Relaxed structures from a DFT study of interstitial O near the interface of Al2O3 on Al0.25Ga0.75N(0001)

They can include metastable forms and reference structures, such as a clean host or a free molecule. Learned potentials proposed many of the starting structures, and made any amorphous part.

A periodic cell (Al71Ga56H4N75O80, charge +1, net moment 1 μB), relaxed in r2SCAN:
286
Lattice="11.4785 0 0 -0.4415 11.47 0 -0.3357 -0.4538 23.5157" pbc="T T T"
N 3.492 0.89 0.012
N 5.584 3.179 0.025
N 8.721 2.401 0.143
N 2.531 4.006 0.116
N 10.942 4.799 0.096
N 7.843 5.497 0.063
N 0.799 10.094 0.052
N 0.355 1.687 0.191
N 4.715 6.299 0.186
N 6.922 8.597 0.182
N 3.95 9.333 0.246
N 6.54 0.166 0.307
N 1.735 7.093 0.259
N 10.039 7.847 0.324
N 9.113 10.924 0.327
Al 5.181 1.461 0.706
Ga 2.182 2.184 0.704
Ga 10.471 3.014 0.729
Ga 7.351 3.722 0.676
Ga 4.334 4.472 0.735
Ga 2.563 10.621 0.739
Ga 1.211 5.269 0.769
Ga 9.569 6.003 0.799
Ga 6.541 6.768 0.767
Al 3.488 7.578 0.826
Ga 0.352 8.358 0.84
Al 5.666 9.841 0.849
Ga 10.955 11.34 0.789
Al 8.284 0.723 0.874
Ga 8.666 9.095 0.893
N 5.179 1.397 2.655
N 2.154 2.18 2.697
N 10.509 2.977 2.691
N 7.4 3.727 2.685
N 4.338 4.503 2.693
N 1.224 5.328 2.723
N 6.529 6.805 2.726
N 3.397 7.564 2.718
N 5.659 9.898 2.741
N 2.547 10.664 2.704
N 10.944 11.371 2.738
N 8.24 0.687 2.758
N 9.611 6.015 2.759
N 0.388 8.318 2.785
N 8.724 9.094 2.813
Al 6.503 0.187 3.331
Al 3.457 0.921 3.282
Ga 0.347 1.698 3.308
Ga 8.734 2.479 3.348
Ga 5.639 3.196 3.3
Ga 2.558 4.027 3.255
Ga 7.832 5.505 3.346
Ga 4.759 6.296 3.327
Ga 3.869 9.366 3.33
Ga 10.949 4.75 3.363
Al 1.679 7.059 3.353
Ga 10.067 7.808 3.37
Ga 6.951 8.584 3.391
Ga 0.805 10.121 3.384
Ga 9.16 10.892 3.382
N 6.517 0.183 5.242
N 3.421 0.878 5.209
N 2.569 4.059 5.196
N 0.314 1.717 5.291
N 8.793 2.475 5.32
N 5.643 3.211 5.274
N 10.935 4.697 5.339
N 7.814 5.541 5.307
N 4.808 6.335 5.288
N 1.663 7.057 5.256
N 10.033 7.833 5.329
N 6.989 8.568 5.346
N 3.839 9.391 5.289
N 0.822 10.135 5.342
N 9.171 10.838 5.342
Ga 2.132 2.241 5.638
Ga 8.285 0.678 5.916
Ga 5.17 1.43 5.888
Al 10.517 2.951 5.948
Ga 7.417 3.732 5.907
Ga 4.339 4.534 5.85
Ga 1.224 5.279 5.913
Ga 9.609 6.019 5.912
Al 6.54 6.812 5.893
Ga 3.431 7.583 5.894
Ga 0.34 8.333 5.925
Al 8.732 9.08 5.917
Ga 5.632 9.866 5.904
Al 2.549 10.625 5.909
Ga 11.383 -0.086 5.958
N 2.25 2.686 7.521
N 4.34 4.559 7.804
N 6.558 6.814 7.786
N 8.736 9.063 7.817
N 2.563 10.541 7.824
N 11.349 -0.12 7.927
N 8.276 0.698 7.886
N 5.128 1.44 7.859
N 10.513 2.873 7.881
N 7.43 3.689 7.868
N 1.233 5.293 7.907
N 9.621 5.988 7.861
N 3.435 7.604 7.856
N 0.328 8.323 7.88
N 5.578 9.87 7.862
O 1.88 1.698 8.393
Ga 5.621 3.239 8.446
Ga 4.805 6.338 8.413
Ga 6.959 8.608 8.444
Ga 6.513 0.18 8.507
Al 8.723 2.445 8.469
Al 2.655 4.239 8.493
Ga 10.913 4.711 8.519
Ga 7.842 5.515 8.468
Ga 1.665 7.1 8.51
Ga 10.048 7.772 8.508
Al 3.866 9.324 8.472
Ga 9.137 10.822 8.507
Ga 0.78 10.077 8.556
Ga 3.565 0.676 8.659
Al 0.083 1.541 8.702
N 4.764 6.268 10.332
N 8.765 2.454 10.354
N 5.593 3.257 10.381
N 2.645 3.973 10.361
N 7.806 5.525 10.418
N 6.925 8.683 10.378
N 3.846 9.397 10.371
N 6.451 0.194 10.468
N 10.871 4.678 10.488
N 1.687 7.024 10.481
N 10.053 7.743 10.456
N 0.838 10.036 10.521
N 9.191 10.857 10.455
N 3.39 0.846 10.561
N 0.236 1.639 10.588
Ga 7.396 3.709 10.928
Ga 1.221 5.198 10.905
Al 4.385 4.553 10.999
Ga 6.499 6.852 10.973
Ga 3.491 7.58 10.99
Ga 8.731 9.081 11.019
Al 5.587 9.893 11.003
Ga 8.271 0.667 11.08
Ga 5.144 1.509 11.087
Ga 2.061 2.207 11.054
Al 10.424 2.93 11.101
Ga 9.531 5.999 11.189
Ga 0.325 8.239 11.164
Al 2.54 10.55 11.17
Ga -0.538 11.24 11.247
H 8.296 0.67 12.612
O 4.74 4.76 12.749
O 1.179 4.992 12.726
O 6.596 7.331 12.734
O 5.324 9.896 12.739
O 7.33 3.36 12.757
O 3.871 7.465 12.787
O 9.063 8.939 12.834
O 4.733 2.029 12.875
O 10.387 2.989 12.906
O 2.577 10.74 12.95
O 1.871 2.436 12.973
O 9.002 6.09 13.017
O -0.257 10.694 13.022
O 0.233 7.86 13.055
Al 5.689 3.392 13.649
Al 8.152 7.627 13.576
Al 0.506 3.575 13.688
Al 5.322 8.278 13.714
Al 8.74 2.848 13.783
Al 3.988 6.018 13.818
Al 0.844 6.368 13.802
Al 4.165 10.719 13.859
Al 3.303 2.18 14.003
Al 10.564 9.161 13.985
Al 1.136 11.137 14.217
O 8.684 1.265 14.627
O -0.356 5.322 14.593
O 2.409 6.165 14.667
O 5.543 0.395 14.827
O 4.144 3.558 14.848
Al 9.342 5.69 14.813
O 6.966 8.551 14.764
O 5.107 6.758 14.925
O 4.249 9.289 14.884
O 3.092 0.695 15.002
O 9.62 7.591 14.99
O 0.436 0.793 15.065
O 6.697 2.91 15.091
O 9.032 3.943 15.081
O 0.744 9.629 15.138
O 9.467 10.182 15.134
Al 10.163 0.436 15.271
O 0.885 3.345 15.41
Al 7.043 1.076 15.45
O 7.53 5.847 15.519
Al 7.992 9.54 15.863
Al 6.512 7.223 16.025
Al 7.5 4.138 16.198
Al -0.106 4.737 16.341
Al 4.51 0.759 16.366
Al 2.358 6.357 16.436
O 7.258 11.009 16.427
Al 0.556 1.924 16.56
Al 4.348 3.874 16.596
Al 4.034 9.03 16.578
O 10.308 1.284 16.786
O 9.752 5.687 16.818
O 2.519 8.102 16.75
Al 0.991 9.106 16.791
O 0.734 6.157 16.865
Al 9.655 7.469 16.921
O 6.147 1.348 17.046
O 7.99 8.156 16.985
O 3.811 2.276 17.129
O 5.931 4.433 17.231
O 5.314 7.941 17.23
O 3.265 5.12 17.303
O 10.805 8.78 17.31
O 3.951 10.666 17.304
O -0.203 3.411 17.554
O 8.486 3.706 17.681
Al 7.155 0.3 17.949
O 1.513 1.324 17.996
Al 9.608 2.387 17.959
O 1.571 9.81 18.37
Al 9.079 5.25 18.566
O 8.484 1.114 18.66
Al 3.266 2.237 18.812
O 9.725 7.11 18.866
Al 5.07 7.582 18.954
Al 10.274 9.214 18.983
Al 1.52 -0.081 19.105
Al 5.889 4.549 19.058
O 5.896 10.71 19.097
O 2.104 3.592 19.215
Al 2.921 5.223 19.248
O 8.677 10.024 19.204
Al 4.082 10.575 19.222
O -0.633 10.925 19.186
Al 0.279 3.359 19.339
O 4.646 5.92 19.317
O 3.745 8.734 19.265
O 1.683 6.564 19.354
O 3.398 0.531 19.474
O 10.558 2.061 19.484
O 4.786 3.191 19.523
O 10.643 4.839 19.507
Al 1.947 8.367 19.526
Al 9.845 0.392 19.565
O 7.525 5.133 19.574
Al -0.181 6.576 19.696
Al 7.105 9.606 19.722
O 6.503 8.01 19.804
O 0.118 8.431 19.955
O 1.58 -0.341 21.021
O 6.705 1.979 21.208
O 0.541 3.518 21.221
O 3.033 5.043 21.173
O 3.982 10.535 21.192
O 9.291 0.526 21.291
O 2.047 8.588 21.345
O 3.401 2.206 21.427
Al 5.223 2.847 21.406
O 5.79 4.672 21.413
Al 3.18 0.38 21.542
O 8.921 3.763 21.462
Al 7.585 5.047 21.506
O 10.817 6.291 21.459
O 7.226 9.68 21.495
O 8.015 6.842 21.605
O 4.822 7.562 21.588
O 10.012 9.197 21.615
Al 0.468 9.518 21.619
Al 2.234 3.556 21.745
Al 10.582 4.464 21.69
Al 6.623 7.993 21.749
Al 8.324 2.033 21.757
Al 4.467 5.815 21.831
Al 3.671 8.924 21.895
Al 9.624 7.46 22.011
Al 8.739 10.395 22.022
H 0.014 1.21 22.685
H 6.238 -0.309 22.797
H 1.365 6.672 22.754

A periodic cell (Al71Ga56H4N75O80, charge +1, net moment 1 μB), relaxed in r2SCAN:
286
Lattice="11.4785 0 0 -0.4415 11.47 0 -0.3357 -0.4538 23.5157" pbc="T T T"
N 3.483 0.881 0.012
N 5.57 3.174 0.029
N 0.795 10.079 0.048
N 8.706 2.393 0.134
N 2.521 3.995 0.119
N 10.938 4.796 0.096
N 7.835 5.491 0.062
N 0.344 1.677 0.184
N 4.705 6.287 0.196
N 6.912 8.587 0.18
N 3.941 9.321 0.248
N 6.526 0.156 0.304
N 1.728 7.077 0.271
N 10.034 7.84 0.323
N 9.1 10.914 0.316
Al 5.17 1.454 0.707
Ga 2.171 2.173 0.704
Ga 10.456 3.009 0.713
Ga 7.338 3.716 0.672
Ga 4.318 4.461 0.75
Ga 2.556 10.612 0.74
Ga 1.207 5.252 0.784
Ga 9.562 5.997 0.798
Ga 6.532 6.758 0.77
Al 3.479 7.567 0.836
Ga 0.348 8.345 0.842
Al 5.657 9.83 0.85
Ga 10.944 11.322 0.773
Al 8.272 0.714 0.861
Ga 8.657 9.085 0.887
N 8.228 0.675 2.744
N 5.167 1.389 2.656
N 2.133 2.159 2.697
N 10.484 2.976 2.667
N 7.38 3.724 2.678
N 4.309 4.487 2.715
N 1.224 5.301 2.745
N 6.513 6.791 2.73
N 3.387 7.551 2.73
N 5.648 9.886 2.74
N 2.541 10.654 2.706
N 10.93 11.342 2.715
N 9.603 6.007 2.758
N 0.386 8.298 2.79
N 8.711 9.077 2.807
Al 6.493 0.176 3.324
Al 3.445 0.913 3.287
Ga 0.306 1.678 3.266
Ga 8.713 2.47 3.329
Ga 5.626 3.188 3.305
Ga 2.541 3.985 3.298
Ga 7.823 5.496 3.345
Ga 4.745 6.279 3.339
Ga 3.86 9.355 3.336
Ga 10.938 4.739 3.361
Al 1.673 7.038 3.367
Ga 10.059 7.798 3.368
Ga 6.94 8.572 3.39
Ga 0.799 10.107 3.378
Ga 9.145 10.877 3.367
N 6.51 0.17 5.231
N 3.412 0.88 5.216
N 0.221 1.688 5.21
N 8.753 2.469 5.294
N 5.631 3.209 5.276
N 2.543 3.971 5.274
N 10.927 4.691 5.335
N 7.81 5.538 5.306
N 4.792 6.309 5.304
N 1.661 7.02 5.275
N 10.033 7.828 5.327
N 6.979 8.554 5.346
N 3.83 9.382 5.3
N 0.822 10.124 5.338
N 9.148 10.819 5.325
Ga 2.033 2.156 5.646
Ga 11.358 -0.105 5.923
Ga 8.277 0.671 5.902
Ga 5.177 1.426 5.886
Al 10.47 2.946 5.912
Ga 7.403 3.732 5.904
Ga 4.32 4.505 5.881
Ga 1.22 5.237 5.941
Ga 9.607 6.016 5.911
Al 6.532 6.801 5.895
Ga 3.427 7.572 5.904
Ga 0.343 8.318 5.925
Al 8.724 9.068 5.912
Ga 5.629 9.859 5.903
Al 2.547 10.631 5.911
N 1.589 2.043 7.541
N 5.245 1.436 7.849
N 10.429 2.911 7.839
N 4.346 4.562 7.831
N 6.569 6.818 7.787
N 8.751 9.068 7.814
N 2.578 10.621 7.833
N -0.109 -0.12 7.898
N 8.309 0.696 7.874
N 7.433 3.71 7.864
N 1.278 5.202 7.937
N 9.641 6.002 7.86
N 3.439 7.619 7.866
N 0.358 8.316 7.881
N 5.591 9.87 7.863
O 2.652 2.41 8.323
Ga 4.816 6.348 8.42
Ga 6.973 8.612 8.442
Ga 6.565 0.169 8.507
Al 8.704 2.454 8.462
Ga 5.648 3.249 8.453
Ga 10.914 4.705 8.514
Ga 7.86 5.526 8.467
Ga 1.681 7.069 8.512
Ga 10.067 7.783 8.506
Al 3.871 9.352 8.474
Ga 0.804 10.094 8.545
Ga 9.162 10.829 8.498
Al 0.072 1.597 8.576
Al 2.716 4.21 8.608
Ga 3.666 0.749 8.652
N 8.788 2.465 10.347
N 4.794 6.297 10.34
N 5.616 3.277 10.39
N 7.828 5.539 10.418
N 6.953 8.706 10.376
N 3.867 9.418 10.37
N 9.228 10.881 10.444
N 6.482 0.206 10.472
N 3.416 0.871 10.55
N 0.314 1.69 10.472
N 2.693 4.052 10.471
N 10.892 4.698 10.484
N 1.703 7.045 10.484
N 10.074 7.761 10.454
N 0.864 10.052 10.507
Ga 7.424 3.723 10.934
Ga 1.232 5.233 10.935
Al 4.434 4.593 11.038
Ga 6.529 6.875 10.973
Ga 3.51 7.6 10.991
Ga 8.76 9.105 11.015
Al 5.61 9.908 11.004
Ga 8.301 0.682 11.079
Ga 5.175 1.526 11.094
Ga 2.111 2.252 11.05
Al 10.464 2.941 11.063
Ga -0.051 -0.194 11.203
Ga 9.55 6.015 11.187
Ga 0.345 8.262 11.161
Al 2.563 10.576 11.158
H 8.34 0.678 12.61
O 1.166 5.006 12.747
O 6.617 7.353 12.734
O 5.341 9.909 12.739
O 7.35 3.357 12.76
O 4.796 4.792 12.779
O 3.885 7.478 12.789
O 9.084 8.96 12.83
O 4.746 2.05 12.874
O 10.416 2.974 12.878
O 2.594 10.761 12.939
O 1.878 2.435 12.97
O 9.015 6.105 13.012
O -0.235 10.73 12.995
O 0.245 7.878 13.055
Al 8.174 7.648 13.576
Al 5.708 3.405 13.658
Al 0.517 3.574 13.685
Al 5.339 8.292 13.715
Al 8.77 2.847 13.766
Al 4 6.039 13.83
Al 0.841 6.384 13.817
Al 4.176 10.729 13.854
Al 3.314 2.19 14.002
Al 10.583 9.191 13.97
Al 1.147 11.162 14.205
O 8.691 1.275 14.627
O -0.36 5.34 14.605
O 2.416 6.18 14.671
O 5.548 0.407 14.824
O 4.144 3.568 14.848
Al 9.34 5.698 14.81
O 6.979 8.566 14.764
O 5.119 6.781 14.93
O 4.258 9.302 14.881
O 3.096 0.706 14.999
O 9.616 7.599 14.99
O 0.44 0.808 15.061
O 6.695 2.916 15.102
O 9.036 3.947 15.067
O 0.747 9.651 15.128
O 9.479 10.194 15.126
Al 10.169 0.447 15.27
O 0.885 3.355 15.409
Al 7.049 1.086 15.452
O 7.533 5.852 15.522
Al 8.007 9.551 15.861
Al 6.524 7.237 16.027
Al 7.504 4.143 16.197
Al -0.108 4.746 16.343
Al 4.514 0.764 16.366
Al 2.358 6.364 16.44
O 7.27 11.018 16.424
Al 0.56 1.933 16.561
Al 4.349 3.878 16.597
Al 4.038 9.035 16.573
O 2.52 8.111 16.743
O 10.313 1.288 16.788
O 9.75 5.691 16.822
Al 0.992 9.119 16.783
O 0.733 6.166 16.869
Al 9.659 7.473 16.918
O 6.149 1.348 17.049
O 7.995 8.167 16.986
O 3.813 2.279 17.128
O 5.931 4.436 17.233
O 5.318 7.95 17.232
O 3.264 5.123 17.302
O 10.808 8.786 17.303
O 3.951 10.67 17.302
O -0.201 3.416 17.554
O 8.489 3.707 17.677
Al 7.158 0.299 17.949
O 1.516 1.326 17.996
Al 9.61 2.389 17.959
O 1.571 9.813 18.366
Al 9.076 5.252 18.566
O 8.484 1.117 18.66
Al 3.26 2.236 18.809
O 9.727 7.118 18.866
Al 5.066 7.581 18.951
Al 10.272 9.212 18.979
Al 1.518 -0.081 19.104
Al 5.885 4.55 19.058
O 5.896 10.707 19.094
O 2.101 3.593 19.213
Al 2.92 5.222 19.25
O 8.675 10.024 19.205
Al 4.082 10.574 19.221
O -0.635 10.925 19.181
Al 0.278 3.362 19.34
O 4.642 5.92 19.315
O 3.743 8.733 19.262
O 1.683 6.564 19.354
O 3.397 0.53 19.475
O 10.559 2.062 19.484
O 4.779 3.193 19.523
O 10.639 4.842 19.506
Al 1.946 8.368 19.522
Al 9.844 0.393 19.563
O 7.523 5.131 19.574
Al -0.181 6.578 19.696
Al 7.102 9.599 19.718
O 6.5 8.003 19.803
O 0.119 8.433 19.951
O 1.576 -0.347 21.019
O 6.695 1.979 21.204
O 0.537 3.519 21.22
O 3.029 5.039 21.176
O 3.979 10.529 21.193
O 9.284 0.524 21.287
O 2.045 8.582 21.342
O 3.394 2.202 21.428
Al 5.213 2.846 21.403
O 5.784 4.67 21.415
Al 3.175 0.375 21.541
O 8.918 3.76 21.462
Al 7.58 5.043 21.507
O 10.817 6.292 21.458
O 7.218 9.673 21.491
O 8.012 6.837 21.605
O 4.817 7.555 21.591
O 10.008 9.192 21.61
Al 0.467 9.51 21.615
Al 2.228 3.552 21.749
Al 10.579 4.465 21.69
Al 6.617 7.987 21.747
Al 8.315 2.03 21.75
Al 4.46 5.809 21.84
Al 3.666 8.918 21.897
Al 9.621 7.456 22.01
Al 8.732 10.389 22.013
H 0.009 1.202 22.677
H 6.218 -0.321 22.793
H 1.359 6.649 22.765

A periodic cell (Al71Ga56H4N75O80, charge +1, net moment 1 μB), relaxed in r2SCAN:
286
Lattice="11.4785 0 0 -0.4415 11.47 0 -0.3357 -0.4538 23.5157" pbc="T T T"
N 3.494 0.885 0.004
N 5.579 3.174 0.037
N 8.72 2.398 0.143
N 2.532 3.993 0.115
N 10.947 4.793 0.105
N 7.842 5.491 0.064
N 0.803 10.084 0.056
N 0.354 1.678 0.193
N 4.715 6.283 0.196
N 6.921 8.587 0.178
N 3.954 9.32 0.242
N 6.534 0.16 0.307
N 1.742 7.067 0.258
N 10.037 7.837 0.314
N 9.113 10.918 0.33
Al 5.175 1.456 0.716
Ga 2.184 2.174 0.704
Ga 10.47 3.006 0.732
Ga 7.347 3.717 0.678
Ga 2.577 10.618 0.73
Ga 4.323 4.459 0.757
Ga 1.22 5.244 0.79
Ga 9.569 5.995 0.798
Ga 6.539 6.758 0.771
Al 3.489 7.566 0.828
Ga 0.356 8.331 0.816
Al 5.668 9.832 0.847
Ga 10.957 11.332 0.793
Al 8.278 0.721 0.864
Ga 8.665 9.082 0.882
N 8.23 0.687 2.747
N 5.167 1.389 2.667
N 2.152 2.16 2.687
N 10.507 2.969 2.694
N 7.394 3.723 2.685
N 4.312 4.482 2.723
N 1.238 5.286 2.748
N 6.521 6.793 2.732
N 3.399 7.549 2.719
N 5.668 9.888 2.738
N 2.574 10.662 2.689
N 9.609 6.009 2.759
N 0.395 8.272 2.757
N 8.723 9.079 2.802
N 10.952 11.359 2.752
Al 6.495 0.181 3.328
Al 3.44 0.924 3.318
Ga 0.364 1.71 3.312
Ga 8.729 2.475 3.345
Ga 5.636 3.188 3.31
Ga 2.547 3.965 3.332
Ga 7.83 5.497 3.348
Ga 4.752 6.274 3.339
Ga 3.88 9.351 3.324
Ga 0.844 10.07 3.31
Ga 9.138 10.883 3.339
Ga 10.947 4.745 3.367
Al 1.688 7.024 3.353
Ga 10.071 7.801 3.362
Ga 6.952 8.571 3.394
N 6.514 0.178 5.235
N 3.393 0.885 5.246
N 0.888 10.057 5.242
N 0.298 1.719 5.298
N 8.777 2.477 5.317
N 5.641 3.208 5.275
N 2.538 3.954 5.295
N 10.923 4.705 5.335
N 7.812 5.542 5.308
N 4.8 6.301 5.302
N 1.68 7.006 5.256
N 10.04 7.845 5.327
N 3.863 9.367 5.281
N 9.152 10.84 5.312
N 7.001 8.558 5.354
Ga -0.497 11.328 5.656
Ga 8.272 0.689 5.911
Ga 5.162 1.429 5.89
Ga 2.084 2.174 5.936
Al 10.491 2.967 5.948
Ga 7.406 3.737 5.912
Ga 4.315 4.498 5.878
Ga 1.222 5.236 5.938
Ga 9.602 6.031 5.909
Al 6.531 6.801 5.896
Ga 3.438 7.566 5.898
Ga 0.366 8.292 5.901
Al 8.74 9.092 5.917
Ga 5.644 9.862 5.899
Al 2.576 10.607 5.888
N -0.161 11.027 7.544
N 5.106 1.463 7.846
N 4.259 4.494 7.825
N 6.53 6.81 7.789
N 8.76 9.137 7.832
N 2.641 10.582 7.803
N 8.196 0.751 7.885
N 2.011 2.214 7.935
N 10.455 3.003 7.87
N 7.417 3.719 7.873
N 1.248 5.196 7.924
N 9.595 6.062 7.858
N 3.444 7.612 7.86
N 0.379 8.224 7.863
N 5.609 9.876 7.855
O 10.991 0.368 8.319
Ga 5.613 3.243 8.442
Ga 4.762 6.29 8.412
Ga 6.951 8.597 8.442
Ga 6.421 0.215 8.503
Ga 3.363 0.913 8.523
Al 8.717 2.486 8.48
Al 2.578 3.965 8.484
Ga 10.88 4.798 8.516
Ga 7.832 5.536 8.471
Ga 1.713 6.991 8.505
Ga 10.066 7.819 8.518
Al 3.906 9.354 8.466
Ga 1.009 9.886 8.572
Ga 8.866 10.871 8.64
Al 0.302 1.962 8.678
N 4.764 6.285 10.332
N 8.765 2.478 10.368
N 5.593 3.279 10.379
N 2.649 3.988 10.394
N 7.807 5.552 10.421
N 6.93 8.706 10.376
N 3.848 9.418 10.363
N 6.429 0.216 10.464
N 3.344 0.899 10.49
N 10.862 4.728 10.489
N 1.691 7.036 10.481
N 10.054 7.785 10.462
N 0.843 10.054 10.488
N 9.146 10.896 10.525
N 0.295 1.757 10.567
Ga 7.389 3.737 10.93
Ga 1.23 5.208 10.905
Ga 5.102 1.529 11.043
Al 4.378 4.573 10.995
Ga 6.493 6.87 10.973
Ga 3.493 7.601 10.983
Al 5.583 9.915 11.002
Ga 8.218 0.725 11.127
Ga 2.093 2.254 11.123
Al 10.425 2.978 11.105
Ga 8.724 9.098 11.054
Al 2.553 10.607 11.126
Ga -0.08 -0.159 11.177
Ga 9.528 6.031 11.194
Ga 0.333 8.255 11.166
H 8.197 0.722 12.654
O 1.165 4.997 12.728
O 6.6 7.355 12.732
O 5.329 9.918 12.738
O 7.328 3.391 12.759
O 4.737 4.774 12.752
O 3.874 7.487 12.782
O 4.723 2.036 12.857
O 10.383 3.004 12.909
O 9.065 8.95 12.855
O 2.584 10.781 12.911
O 1.87 2.442 13.021
O 9.003 6.107 13.021
O -0.245 10.728 12.968
O 0.235 7.875 13.052
Al 5.687 3.4 13.64
Al 8.152 7.636 13.59
Al 0.5 3.588 13.702
Al 5.321 8.302 13.711
Al 8.732 2.866 13.788
Al 3.991 6.042 13.81
Al 0.842 6.378 13.799
Al 4.159 10.748 13.851
Al 3.317 2.178 14.016
Al 10.574 9.189 13.973
Al 1.135 11.161 14.186
O 8.693 1.282 14.634
O -0.355 5.338 14.601
O 2.41 6.175 14.66
O 5.551 0.412 14.824
Al 9.344 5.704 14.818
O 6.966 8.567 14.768
O 4.158 3.552 14.852
O 5.106 6.781 14.921
O 4.242 9.313 14.875
O 3.106 0.681 14.995
O 9.616 7.599 14.998
O 0.439 0.806 15.059
O 6.708 2.918 15.083
O 9.035 3.958 15.085
O 0.736 9.65 15.114
O 9.474 10.198 15.127
Al 10.168 0.451 15.273
O 0.878 3.359 15.423
Al 7.051 1.088 15.452
O 7.527 5.86 15.522
Al 8.002 9.552 15.862
Al 6.511 7.238 16.024
Al 7.501 4.147 16.198
Al -0.109 4.746 16.349
Al 4.52 0.762 16.368
Al 2.358 6.364 16.431
O 7.267 11.02 16.426
Al 0.558 1.932 16.565
Al 4.35 3.876 16.598
Al 4.032 9.038 16.568
O 2.515 8.113 16.732
O 10.315 1.286 16.794
O 9.751 5.696 16.825
Al 0.988 9.122 16.774
O 0.736 6.163 16.872
Al 9.653 7.478 16.923
O 6.153 1.356 17.048
O 7.99 8.171 16.988
O 3.812 2.276 17.127
O 5.932 4.434 17.23
O 5.31 7.95 17.227
O 3.265 5.125 17.296
O 10.806 8.79 17.303
O 3.958 10.67 17.305
O -0.206 3.416 17.561
O 8.488 3.709 17.681
Al 7.16 0.305 17.95
O 1.517 1.328 17.997
Al 9.611 2.392 17.964
O 1.571 9.814 18.36
Al 9.078 5.253 18.568
O 8.486 1.119 18.665
Al 3.264 2.237 18.811
O 9.727 7.122 18.869
Al 5.067 7.583 18.95
Al 10.277 9.217 18.979
Al 1.522 -0.08 19.104
Al 5.889 4.549 19.057
O 5.901 10.713 19.097
O 2.105 3.595 19.212
Al 2.922 5.225 19.247
O 8.68 10.027 19.207
Al 4.087 10.575 19.221
O -0.631 10.928 19.184
Al 0.279 3.364 19.343
O 4.647 5.92 19.31
O 3.743 8.735 19.263
O 1.685 6.567 19.354
O 3.4 0.53 19.474
O 10.56 2.064 19.49
O 4.787 3.19 19.521
O 10.642 4.845 19.506
Al 1.946 8.371 19.521
Al 9.848 0.395 19.568
O 7.525 5.131 19.575
Al -0.178 6.579 19.695
Al 7.107 9.606 19.721
O 6.5 8.011 19.802
O 0.121 8.435 19.952
O 1.582 -0.344 21.019
O 6.705 1.981 21.212
O 0.543 3.523 21.222
O 3.035 5.042 21.174
O 3.986 10.53 21.19
O 9.292 0.525 21.294
O 2.048 8.586 21.342
O 3.404 2.205 21.424
Al 5.221 2.845 21.406
O 5.789 4.668 21.415
Al 3.184 0.378 21.539
O 8.926 3.763 21.466
Al 7.585 5.042 21.508
O 10.822 6.291 21.459
O 7.229 9.673 21.495
O 8.014 6.837 21.6
O 4.822 7.552 21.588
O 10.015 9.195 21.616
Al 0.472 9.515 21.618
Al 2.236 3.554 21.747
Al 10.586 4.465 21.699
Al 6.622 7.987 21.745
Al 8.326 2.034 21.758
Al 4.466 5.807 21.842
Al 3.673 8.917 21.891
Al 9.623 7.456 22.002
Al 8.741 10.392 22.023
H 0.011 1.2 22.687
H 6.222 -0.311 22.796
H 1.378 6.626 22.752
